DFT results

Crystal & Space group & System & Functional & Result \\
\hline
intermetallic V4Co5(110) slab & I4/mmm & 10.7 Å thick film & r2SCAN & mean NN distance 2.391 Å; height difference between the highest and lowest nuclei in the film 8.844 Å; shortest interatomic distance 2.357 Å \\
Sc3CoCu2 & Cmmm & (010) surface, 13.4 Å film & PBEsol & mean NN distance 2.635 Å; height difference between the highest and lowest nuclei in the film 11.00 Å; shortest interatomic distance 2.560 Å \\
intermetallic Sc3Ru2NiSn3(10-10) slab & P-62m & 6.4 Å thick film & r2SCAN & mean NN distance 2.643 Å; height difference between the highest and lowest nuclei in the film 4.884 Å; shortest interatomic distance 2.593 Å \\
intermetallic TaNb2Co9 & - & (0001) film, around 12 Å in thickness, indices relative to the ordered structure's axes, outermost Co exchanged for Ir & PBEsol & mean NN distance 2.492 Å; thickness excluding van der Waals radii 10.47 Å; distance from a substituted site to the nearest host atom in the film 2.546 Å \\
ScRhAs (scandium rhodium arsenide) & Pnma & (001) face, 11.2 Å thick film & r2SCAN & mean NN distance 2.560 Å; height difference between the highest and lowest nuclei in the film 9.942 Å; shortest interatomic distance 2.397 Å \\
intermetallic Ba4PdAu(001) slab & C2/c & 9.5 Å thick film & r2SCAN & mean NN distance 3.140 Å; height difference between the highest and lowest nuclei in the film 6.570 Å; shortest interatomic distance 3.080 Å \\
intermetallic NbAu2(001) slab & I4/mmm & 6.0 Å thick film & r2SCAN & mean NN distance 2.847 Å; height difference between the highest and lowest nuclei in the film 3.934 Å; shortest interatomic distance 2.847 Å \\
AuCu2NiSn2 & C2/m & (100) surface, 13.0 Å film & r2SCAN & mean NN distance 2.565 Å; height difference between the highest and lowest nuclei in the film 10.84 Å; shortest interatomic distance 2.456 Å \\